We ran r²SCAN+rVV10 on LaNiBi(110) surface in F4̄3m, No. 216 (t_film = 7.0 Å) and found that its electron affinity is 3.52 eV.

We ran HSE06 on In₄GaP₄As(100) surface in Imm2, No. 44 (t_film = 8.2 Å) and found that its electron affinity is 3.71 eV.

When BaPdCl₄(010) surface in Pbcn, No. 60 (t_film = 12.4 Å) is calculated with PBEsol, the electron affinity is 4.19 eV.

We ran HSE06@PBE on orthorhombic KCNS(010) surface (t_film = 9.9 Å) and found that its electron affinity is 1.32 eV.

We ran mTASK on lead disulfide(001) surface in Pnnm, No. 58 (t_film = 10.9 Å) and found that its electron affinity is 2.67 eV.

When the (010) surface of CaTa2O6 in C2/m (5.7 Å film) is calculated with HSE06, the electron affinity is 1.97 eV.

When InGaAl₃Sb₅(112̄0) surface in R3m, No. 160 (t_film = 8.8 Å) is calculated with SCAN+rVV10, the electron affinity is 4.07 eV.

We ran TASK on a sheet of WSTe in Pmma (1 layer) and found that its electron affinity is 3.32 eV.

We ran SCAN on Pb₂SnS₃(100) surface in Imm2, No. 44 (t_film = 8.3 Å) and found that its electron affinity is 3.44 eV.

When RbKC₂(010) surface in Pnma, No. 62 (t_film = 5.7 Å) is calculated with PBEsol, the electron affinity is 0.77 eV.

We ran HSE06+D3(BJ) on a nanosheet of Li₂ThBr₆ in P3̄1m, No. 162 (2 monolayers) and found that its electron affinity is 2.81 eV.

When a nanosheet of GaSBr in Pmn2₁, No. 31 (3 monolayers) is calculated with r²SCAN+D3(BJ), the electron affinity is 4.17 eV.